Crystal; Case; Functional; Remark; Binding energy of the occupied level numbered 25 from the HOMO, degenerate sets counted once [eV]; Binding energy of the occupied level numbered 26 from the HOMO, degenerate sets counted once [eV]; Binding energy of the occupied level numbered 27 from the HOMO, degenerate sets counted once [eV]; Binding energy of the occupied level numbered 28 from the HOMO, degenerate sets counted once [eV]; Binding energy of the occupied level numbered 29 from the HOMO, degenerate sets counted once [eV]; Binding energy of the occupied level numbered 30 from the HOMO, degenerate sets counted once [eV]
gaseous Co(CO)(NO)(thf); name: carbonyl(nitrosyl)(tetrahydrofuran)cobalt; G0W0@ωB97X-D3(BJ)//ωB97X-D3(BJ); "not checked against measurements; spin-contaminated"; 16.0; 16.1; 18.1; 18.4; 19.5; 20.8
gaseous Ni(EtCp)F; name: (ethylcyclopentadienyl)fluoronickel; G0W0@ωB97X-D3(BJ)//ωB97X-D3(BJ); not checked against measurements; 14.1; 14.3; 14.4; 14.4; 14.5; 14.5
gaseous CuF(hfac); name: fluoro(hexafluoroacetylacetonato)copper; G0W0@ωB97X-D3(BJ)//ωB97X-D3(BJ); not checked against measurements; 16.9; 17.4; 17.4; 17.4; 17.5; 18.3
gaseous SiF2(NiPr2); name: (diisopropylamido)difluorosilicon; G0W0@ωB97X-D3(BJ)//ωB97X-D3(BJ); not checked against measurements; 20.3; 22.6; 23.7; 25.3; 28.2; 36.9